Computed values

According to r²SCAN, tetragonal NaBrF<sub>4</sub> (I4/mcm) has a basal-plane hole effective mass of 22 mₑ and an effective mass of holes in the c direction of 16 mₑ.

At the r²SCAN level, monoclinic K<sub>3</sub>Y<sub>2</sub>PuO<sub>6</sub> (C2/m) shows a hole effective mass at 3 degrees from the crystallographic a direction of 49 mₑ.

At the r2SCAN+rVV10 level, hexagonal K<sub>4</sub>Na<sub>2</sub>AsP (P-6m2) shows a basal-plane hole effective mass of 2.2 mₑ and an effective mass of holes in the c direction of 6.2 mₑ.

At the r²SCAN level, tetragonal Ag<sub>5</sub>BiF<sub>8</sub> (I-4) shows a basal-plane hole effective mass of 11 mₑ and an effective mass of holes in the c direction of 20 mₑ.

At the r2SCAN+rVV10 level, triclinic C<sub>10</sub>H<sub>10</sub>Cl<sub>10</sub>Cu<sub>3</sub>N<sub>2</sub> (P-1) shows a valence-band hole effective mass at an angle of 6° to the reciprocal axis a* of 41 mₑ.

According to r2SCAN+rVV10, monoclinic C<sub>17</sub>H<sub>15</sub>BrO (C2) has a m<sub>h</sub>* normal to the bc plane of 4.8 mₑ, a m*<sub>h</sub>,b of 10 mₑ and an effective mass of holes in the c direction of 37 mₑ.

According to r2SCAN+rVV10, orthorhombic S (Fddd) has a m<sub>h</sub>* along a of 0.73 mₑ, an effective mass of holes in the c direction of 1.2 mₑ and a m*<sub>h</sub>,b of 1.5 mₑ.

At the r2SCAN+rVV10 level, C4H8CuO6 (P-1) shows a m*<sub>h</sub>,b of 12 mₑ.